Compound & Space group & System & Functional & Remark & Result \\
\hline
fluorine-terminated bixbyite-type In2O3(111) with a F surface density of 3.4 nm⁻² & - & ligand transfer F* + SiCl2(CH3)2 → Cl* + SiFCl(CH3)2, which hands Cl to a top In atom (originally bonded to 3 O and 3 F), 1.78 nm^2 surface supercell & r²SCAN+rVV10 & - & d(Cl–In) of the new bond in the product 2.62 Å \\
a single Mn adatom at a B step (with a triangular microfacet) of Cu(111) & - & - & r²SCAN+rVV10 & - & nearest-neighbor Cu distance at the step foot 2.52 Å; Bader partial charge at the base of the step 0.65 e; Hirshfeld local magnetic moment magnitude at the bottom of the step 4.66 μB \\
amorphous In-Ga-Zn-O (In:Ga:Zn = 2:1:1) & - & Ga atom (neighbours O at 1.83, 1.88 and 1.89 Å; H at 1.71 Å; nearest metal Zn at 2.63 Å; 1.71 Å from the defect) at an O vacancy holding two H (charge +2; as one H on metal and a hydroxyl; the missing O was bonded to 1 In, 1 Ga and 1 Zn; nearest metals Ga at 1.8 Å, Zn at 2.1 Å, In at 2.1 Å, Ga at 3.0 Å and Zn at 3.6 Å) & LAK ΔSCF on r²SCAN geometries & not checked against measurements; a learned potential made the glass; includes a lasting rearrangement of the glass; without the cell's charged background, about 0.2 eV higher per unit of positive charge & XPS chemical shift ΔE_b of the Ga 2p level relative to its mean in the defect-free film 0.44 eV \\
Au2TiAl & Fm-3m, no. 225 & r2SCAN-relaxed structure & PBEsol & the lattice has imaginary phonons at 295 K in one or more functionals & average carrier speed at the Fermi level 5.26 ×10⁵ m/s \\